DFT results

Calculations on neutral antisite Au on the In sublattice (4-fold site) in RbAu4In6 (No. 187) (33-atom supercell, referenced to the pure elements) with DFT-LDA (remark: doubtful: it includes the strain energy of another functional's geometry) yield a formation energy of 0.6 eV.

Calculations on a neutral Zr vacancy in zirconium trichloride (No. 193) (24-atom simulation cell, Zr-rich chemical potentials) with PBE+D3(BJ) yield a formation energy of 1.1 eV.

With MS2, we obtain for a neutral O vacancy (6-fold site) in CsNaH2O2 (No. 6) (48-atom supercell, referenced to the pure elements) (remark: doubtful: it includes the strain energy of another functional's geometry) a formation energy of 3.5 eV.

With PBE+D3(BJ), we obtain for neutral antisite Se on the W sublattice (next to 6 Se) in W2SSe3 (No. 156) (24-atom supercell, referenced to the pure elements) a formation energy of 5.0 eV.

With DFT (PBE), we obtain for a neutral B vacancy (next to 6 B) in boron subphosphide (No. 166) (28-atom simulation cell, P-rich chemical potentials) a formation energy of 4.5 eV.

Calculations on neutral H at an interstitial site in SnSiC2 (No. 156) (32-atom supercell, referenced to the pure elements) with optB86b-vdW (remark: doubtful: it includes the strain energy of another functional's geometry) yield a formation energy of 2.3 eV.

Calculations on neutral antisite Al on the Zr sublattice in Al4Zr2C5 (No. 166) (44-atom supercell, referenced to the pure elements) with MACE-MPA-0 (machine-learned potential) yield a formation energy of 3.4 eV.

Calculations on a neutral O vacancy (next to 1 Sc and 2 Ta) in scandium tantalate (No. 65) (24-atom supercell, referenced to the pure elements) with SevenNet-l3i5 (machine-learned potential) yield a formation energy of 6.0 eV.

With MACE-MPA-0 (machine-learned potential), we obtain for a neutral Se vacancy (next to 1 Ga) in a sheet of In2GaSe4 (28-atom supercell, referenced to the pure elements) a formation energy of 0.9 eV.

Calculations on a neutral native Cd interstitial in Cd3S2Se (No. 156) (36-atom supercell, referenced to the pure elements) with DFT (PBE) yield a formation energy of 1.8 eV.

With SevenNet-0 (machine-learned potential), we obtain for a neutral Zn vacancy (site 1 of 4) in MgZnO2 (No. 8) (32-atom supercell, referenced to the pure elements) a formation energy of 5.5 eV.

With PET-MAD-S 1.6+D3(BJ) (machine-learned potential), we obtain for a neutral S-on-As antisite in AgAsS2 (R-3) (24-atom cell, from the pure elements) a formation energy of 1.4 eV.

Calculations on neutral antisite Sb on the S sublattice in Tl3SbS3 (No. 160) (28-atom supercell, referenced to the pure elements) with DFT (PBEsol) yield a formation energy of 1.7 eV.

Calculations on a neutral native Sc interstitial in ScInO3 (No. 194) (30-atom supercell, referenced to the pure elements) with WC (remark: doubtful: it includes the strain energy of another functional's geometry) yield a formation energy of 0.9 eV.

With MACE-MPA-0 (machine-learned potential), we obtain for a neutral Se vacancy in 2H-niobium diselenide (24-atom simulation cell, Nb-rich chemical potentials) (remark: doubtful: it includes the strain energy of another functional's geometry) a formation energy of 1.6 eV.

With DFT (r2SCAN), we obtain for a neutral O interstitial in CoNiSi4 (Fddd) (24-atom cell, from the pure elements) (remark: doubtful: it includes the strain energy of another functional's geometry) a formation energy of -0.9 eV.

Calculations on a neutral Si vacancy in nickel disilicide (No. 140) (24-atom supercell at +0.8% equibiaxial strain parallel to (001), Si-rich growth conditions) with DFT (PBE) (remark: doubtful: it includes the strain energy of another functional's geometry) yield a formation energy of 0.3 eV.

With rVV10, we obtain for a neutral Mo vacancy (site 2 of 2) in W2Mo2S5Se3 (No. 156) (36-atom supercell, referenced to the pure elements) a formation energy of 5.0 eV.

Calculations on neutral N at an interstitial site in rhombohedral antimony (No. 166) (32-atom supercell, referenced to the pure elements) with vdW-DF-C09 (remark: doubtful: it includes the strain energy of another functional's geometry) yield a formation energy of 1.9 eV.

With DFT (PBEsol), we obtain for a neutral N vacancy (next to 1 Si) in Hf3Si3N8 (No. 146) (28-atom supercell, referenced to the pure elements) (remark: doubtful) a formation energy of 3.7 eV.

With DFT (PBEsol), we obtain for a neutral In vacancy (next to 1 As and 3 Sb) in In4GaAs2Sb3 (No. 8) (30-atom supercell, referenced to the pure elements) a formation energy of 1.8 eV.

With DFT (r2SCAN), we obtain for a neutral P interstitial in In3Al2P4As (Cm) (30-atom cell, from the pure elements) a formation energy of 3.7 eV.

With DFT (PBEsol), we obtain for neutral Cu at an interstitial site in GaAl4P5 (No. 8) (30-atom supercell, referenced to the pure elements) a formation energy of 1.6 eV.

With DFT-LDA, we obtain for a neutral P-on-Al antisite (next to 4 As) in Al4PAs3 (Pmm2) (32-atom cell, from the pure elements) (remark: doubtful: it includes the strain energy of another functional's geometry) a formation energy of 2.7 eV.

With PBE+D3(BJ), we obtain for a neutral S interstitial in Ga4Se3S (P3m1) (under -2.4% of biaxial strain in the (0001) plane, 32-atom cell, from the pure elements) a formation energy of 1.5 eV.

With DFT (r2SCAN), we obtain for a neutral B vacancy in YB6 (Pm-3m) (28-atom cell, Y-rich) (remark: doubtful: it includes the strain energy of another functional's geometry) a formation energy of 2.3 eV.

With DFT (r2SCAN), we obtain for a neutral Si vacancy (next to 4 Sn) in Sn2SiGe3 (No. 156) (36-atom supercell, referenced to the pure elements) (remark: doubtful: it includes the strain energy of another functional's geometry) a formation energy of 1.4 eV.

With DFT (r2SCAN), we obtain for neutral antisite Al on the Co sublattice (6-fold site) in Co2Al5 (No. 194) (28-atom simulation cell, Co-rich chemical potentials) a formation energy of 4.4 eV.

With r2SCAN+D3(BJ), we obtain for neutral H at an interstitial site in AgCu3O2 (No. 166) (24-atom supercell, referenced to the pure elements) a formation energy of 1.0 eV.

Calculations on a neutral O vacancy (site 2 of 4) in HfZrO4 (P21/m) (24-atom cell, from the pure elements) with DFT-LDA (remark: doubtful: it includes the strain energy of another functional's geometry) yield a formation energy of 7.0 eV.

Calculations on a neutral Cr-on-Cu antisite in CuCrS2 (R3m) (28-atom cell, from the pure elements) with DFT (PBEsol) yield a formation energy of 0.7 eV.

Calculations on a neutral Si vacancy in TiTaSi2 (P-6m2) (36-atom cell, from the pure elements) with PET-MAD-S 1.6 (machine-learned potential) yield a formation energy of 0.9 eV.